First-principles data

At the GGA-PBEsol level, CSe2 [Pa-3] (at 3 GPa) (remark: doubtful: it includes the strain energy of another functional's geometry) shows an enthalpy relative to the P42/mnm phase of -16.58 meV per atom.